DFT results

r2SCAN ΔSCF on r2SCAN+rVV10 geometries gives a Nb atom (bonded to 5 F, and to Cu of the surface) of intact adsorbed NbF5 on uncovered (111) face of copper (adsorption density 1.14 nm⁻²) (remark: its lab check passed, but had no case like this; its calibration, in a metal, may not carry over; less sure for a transition metal in a compound) a Nb 3d5/2 core-level binding energy (CLBE, Fermi-level reference, aligned to one measured peak) of 207.20 eV.

optB88-vdW//rev-vdW-DF2 predicts that Al(C$_2$H$_5$)(dmap)* → Al(C$_2$H$_5$)* + dmap* on the Al-terminated Ni$_2$Al$_3$(10$\bar{1}$1) surface (dmap: 1-dimethylamino-2-propoxide) (remark: the same calculation in rev-vdW-DF2 missed its lab check; DFT didn't follow the whole path) has a reaction barrier measured from the adsorbed reactant of 0.82 eV.

ωB97M-V/SMD//B3LYP-D4 with 12 explicit outer waters gives the uptake of one C$_4$H$_6$O$_5$ molecule by [Zr(OH)$_4$(H$_2$O)$_2$](aq) to produce [Zr(C$_4$H$_4$O$_5$)(OH)$_2$(H$_2$O)$_2$](aq) with loss of 2 H$_2$O (ligand, in any protonation state: L-malate) (remark: not checked against measurements, and ωB97M-V/SMD's mean absolute error on binding constants is 2.5 log units) a log10(K$_{eq}$) at T = 25 °C of 7.9 and a standard Gibbs free energy of reaction at 25 °C of -45.0 kJ mol⁻¹.

DD-PBE0 on HSE06 geometries predicts that C on O's site next to La on Hf's site in monoclinic HfO2 [P21/c] (charge +2, spin 1/2, on the O site with 3 Hf at a mean 2.08 Å, about C1 symmetry) has a sum of C atomic spin populations of 0.62 electrons, a sum of Hf atomic spin populations of 0.08 electrons, a sum of La atomic spin populations of 0.01 electrons and a sum of O atomic spin populations of 0.28 electrons.

one-shot HSE06 on r2SCAN+rVV10 orbitals and geometries predicts that an unsupported ($\bar{1}$11) nanosheet comprising 6 cationic layers of m-ZrO$_2$ (P21/c) (2 × 1 lateral supercell, no passivation, Al_Zr ×2 and V_O ×1 per 89 Å² cell, dopants in the mid-slab layers) (remark: not checked against measurements) has a reaction energy for Al doping from corundum with monoclinic ZrO$_2$ as the by-product of 1.550 eV per Al.

ωB97M-V/C-PCM//B3LYP-D4 predicts that the aqueous cleavage of the Si-Ge bond of Si(GeH3)(SiH3)(OH)-GeH3 (a cluster model of SiGe) by F⁻ (3 further explicit waters, etchant at 1 mol/L, associative path) (remark: this method missed its lab check) has a Gibbs free energy of the reactant complex relative to the separated reactants at 25 °C of 23.2 kJ mol⁻¹, a ΔG for forming the first intermediate, an adduct, from the separate reactants at 25 °C of 20.9 kJ mol⁻¹, a relative Gibbs energy ΔG of INT2 (bond cleaved, incoming group bound to the central atom, 25 °C, separated reactants as zero) of 22.1 kJ mol⁻¹, a Gibbs free energy change at 25 °C from the isolated reactants to the third transition state (transfer of hydrogen) of 32.6 kJ mol⁻¹ and a ΔG(separated reactants → product complex) at 25 °C of -40.6 kJ mol⁻¹.

r2SCAN ΔSCF on r2SCAN+rVV10 geometries gives a C atom (in a molecule with no bond to the surface; bonded to 3 H and Hf) of intact adsorbed Hf(MeCp)2Me(OMe) on trimethylsilylated α-cristobalite SiO$_2$(101) (2.4 OSiMe3/nm², 2.4 OH/nm²) (adsorption density 0.61 nm⁻²) (remark: its lab check passed, but had no case like this; one of several forms of this termination) a C 1s binding energy (referenced to the vacuum level of the adsorbate-free surface, calibrated to one measured line) of 287.47 eV.

HSE06 on r2SCAN geometries predicts that Be_i at the undissociated 60° dislocation core in Si (silicon) [Fd$\bar{3}$m, no. 227] (Burgers vector 1/2⟨110⟩, line along ⟨110⟩, glide plane (111), core structure: glide set, with a 5/7 ring and its core atoms paired along the line, one defect per 15.4 Å of line) (remark: the same calculation in r2SCAN missed its lab check) has a binding energy to the dislocation (positive = attractive) for a mid-gap Fermi level, charge state 0 at the core and +1 in the bulk of 1.39 eV and an E$_b$ to the dislocation (q = 0, E$_b$ > 0 attractive) of 1.70 eV.